Computed values

[DFT-PBE] Au3AgIn in #156: heat of formation = -0.07 eV atom⁻¹
[DFT-PBE] ordered SnS0.5Te0.25Se0.25, two-dimensional structure: heat of formation = -0.30 eV atom⁻¹
[PET-OMat-S+D3(BJ) (machine-learned potential)] WSSe in #164: heat of formation = -0.75 eV atom⁻¹
[MACE-MPA-0 (machine-learned potential)] Ga3Sc2AlPN5 in P3: heat of formation = -0.95 eV atom⁻¹
[r²SCAN+D3(BJ)] Al2SeS in R3m (remark: doubtful: it includes the strain energy of another functional's geometry): heat of formation = -0.92 eV atom⁻¹
[DFT (LDA)] Sc4COCl4 in #10: heat of formation = -2.32 eV atom⁻¹
[DFT-PBE] ZnSiN2 in #14: heat of formation = -0.67 eV atom⁻¹
[optB88-vdW] ordered Hf0.5Zr1.5CN in #65: heat of formation = -1.62 eV atom⁻¹
[revPBE+D3(BJ)] 2H-SnS2 in P-3m1: heat of formation = -0.57 eV atom⁻¹ [measured: formation enthalpy -167 kJ/mol (298 K)]
[RPBE] ordered InAlSe1.5S1.5 in #5 (remark: doubtful: it includes the strain energy of another functional's geometry): heat of formation = -0.56 eV atom⁻¹
[BLYP] Sc3InGa2N6 in #8 (remark: doubtful: it includes the strain energy of another functional's geometry): heat of formation = -0.98 eV atom⁻¹
[rev-vdW-DF2] Hf2S2SeTe in Pm (remark: doubtful: it includes the strain energy of another functional's geometry): heat of formation = -1.45 eV atom⁻¹
[DFT-PBEsol] PdNiSi2 in Pmn21: heat of formation = -0.56 eV atom⁻¹
[DFT-PBEsol] MgAg2 in #63: heat of formation = -0.19 eV atom⁻¹
[MACE-MPA-0 (machine-learned potential)] Heusler ScCu2In in #225: heat of formation = -0.32 eV atom⁻¹
[r²SCAN+D3(BJ)] MgCeLuGe2 in #65 (remark: doubtful: it includes the strain energy of another functional's geometry): heat of formation = -0.78 eV atom⁻¹
[PET-OMat-S (machine-learned potential)] ordered TlSe0.5S0.5 in #46: heat of formation = -0.25 eV atom⁻¹
[PBE+D3(BJ)] MgCdSSe in P3m1: heat of formation = -0.99 eV atom⁻¹
[DFT-PBE] HfZrO4 in P21/m (remark: doubtful: it includes the strain energy of another functional's geometry): heat of formation = -3.48 eV atom⁻¹
[revPBE+D3(BJ)] ordered Ge0.5Sn0.25Si0.25O2 in #1 (remark: doubtful: it includes the strain energy of another functional's geometry): heat of formation = -1.75 eV atom⁻¹
[DFT-PBE] wurtzite GaN in #186: heat of formation = -0.46 eV atom⁻¹ [measured: formation enthalpy -160 kJ/mol, or -0.85 eV/atom]
[DFT-r2SCAN] scheelite-type PbWO4 in I41/a: heat of formation = -2.09 eV atom⁻¹ [measured: formation enthalpy -1122 kJ/mol (298 K)]
[DFT-r2SCAN] ordered Si0.5Sn0.375Ge0.125 in #215: heat of formation = 0.14 eV atom⁻¹
[DFT-PBEsol] β-MgPd3 in #221: heat of formation = -0.45 eV atom⁻¹
[PBE+D3] ordered Al0.5Ga0.5P0.5Sb0.5 in #6: heat of formation = -0.28 eV atom⁻¹
[r²SCAN+D3(BJ)] Hf4ZrTi3S16 in P-3m1: heat of formation = -1.75 eV atom⁻¹
[PET-OMat-S (machine-learned potential)] ordered LiFeP0.5As0.5 in #99: heat of formation = -0.54 eV atom⁻¹
[PET-OMat-S (machine-learned potential)] MnFe2Co2 in #12: heat of formation = 0.01 eV atom⁻¹
[DFT (LDA)] ordered Zr0.5Ti0.5Se1.5Te0.5 in #6 (remark: doubtful: it includes the strain energy of another functional's geometry): heat of formation = -1.12 eV atom⁻¹
[DFT-PBEsol] W2MoS3Se3 in #8 (remark: doubtful: it includes the strain energy of another functional's geometry): heat of formation = -0.78 eV atom⁻¹
[PET-OMat-S (machine-learned potential)] CaPbTe2 in R-3m: heat of formation = -1.02 eV atom⁻¹
[DFT-PBE] WSiGe in #59: heat of formation = -0.12 eV atom⁻¹